At the r2SCAN level, Ti₄Cu₂O (Fd3̄m, cubic) shows a one-dimensional rms displacement of Ti atoms at 298 K of 0.066 Å, a one-dimensional rms displacement of Cu atoms at 298 K of 0.074 Å and a one-dimensional rms displacement of O atoms at 298 K of 0.067 Å.
At the r2SCAN level, NbVP (Pnma) shows a one-dimensional rms displacement of Nb atoms at 298 K of 0.059 Å, a one-dimensional rms displacement of V atoms at 298 K of 0.061 Å and a one-dimensional rms displacement of P atoms at 298 K of 0.061 Å.
According to r2SCAN, KSnPS₄ (P2₁/c, monoclinic) has a one-dimensional rms displacement of K atoms at 298 K of 0.216 Å, a one-dimensional rms displacement of Sn atoms at 298 K of 0.151 Å, a one-dimensional rms displacement of P atoms at 298 K of 0.136 Å and a one-dimensional rms displacement of S atoms at 298 K of 0.165 Å.
According to r2SCAN, Mg₃SeS₂ (Cc, monoclinic) has a one-dimensional rms displacement of Mg atoms at 298 K of 0.116 Å, a one-dimensional rms displacement of Se atoms at 298 K of 0.110 Å and a one-dimensional rms displacement of S atoms at 298 K of 0.108 Å.